Calculated properties

At the TASK on r2SCAN+rVV10 geometries level, a wurtzite Al<sub>0.67</sub>Sc<sub>0.33</sub>N(0001) capacitor with short-circuited Mo(110) electrodes (8 cation planes thick, ordered alloy with zigzag chains of the rarer cation, bcc Mo strained to fit the film, single domain, with Y in place of all the outermost cations at its top interface, at the bottom electrode) (remark: the same calculation in r2SCAN+rVV10 missed its lab check; an interface reacted; carriers spilled into the film in r2SCAN+rVV10, so barriers and fields reflect a pinned band edge, not the interface; includes any change in the interface's bonding) shows a change in the electron barrier on polarization switching (pointing away from the electrode minus toward it) of -0.57 eV.